First-principles data

Calculations on the reaction Si-CH3 + NH3 → Si-NH2 + CH4 of one molecule with one Si-CH3 bond in hydrogenated amorphous silicon carbonitride (SiCN:H) with 39% H (modelled as Si36N22C28H54) (at one 1.87 Å bond picked as typical, with the attacked Si bonded to 2 N and 2 C, and the leaving C to 3 H and 1 Si at angles of 110°, 111° and 113° to the bond) with transition-state theory on r2SCAN+rVV10 (remark: not checked against measurements; the glass is a bond-switching model; may be several orders of magnitude too high; no tunnelling or back reaction) yield a base-10 logarithm of the unimolecular rate constant in s⁻¹ for reaction of the pre-reactive complex at 25 °C of -14.9 and a log10(r/s⁻¹) for the per-bond rate r at 25 °C and an equilibrium gas pressure of 1 bar of -28.7.

With transition-state theory on ωB97M-V//PBE0-D3(BJ) with Lindemann falloff, we obtain for the gas-phase reaction Al(CH3CH(CH2)CH3)3 → Al(CH3CH(CH2)CH3)2(CH3) + CH3CHCH2 (remark: this method missed its lab check on main-group rates) a log10 k(T, p) in s⁻¹ for T = 300 °C, p = 100 Pa, bath gas N2 of -0.6.

With rev-vdW-DF2 + harmonic transition-state theory, we obtain for outward diffusion of O at the ferromagnetic Co(0001) surface (2.1 O atoms/nm², from the lowest-energy site at a depth of 2.15–4.3 Å to the lowest-energy site within 2.15 Å below the surface) a lg(k/s⁻¹) at 200 °C of -5.4, a lg(k/s⁻¹) at 300 °C of -2.2 and a lg(k/s⁻¹) at 400 °C of 0.0.

Calculations on inward diffusion of N at the Mo(110) surface (the most weakly bound atom of an adsorbed layer of 5.3 N atoms/nm² (3 per cell), with the others left on the surface, from its most stable site on the surface to that up to 2.15 Å deep) with rev-vdW-DF2 + harmonic transition-state theory (remark: not checked against measurements) yield a lg(k/s⁻¹) at 200 °C of -9.3, a lg(k/s⁻¹) at 300 °C of -5.4 and a lg(k/s⁻¹) at 400 °C of -2.7.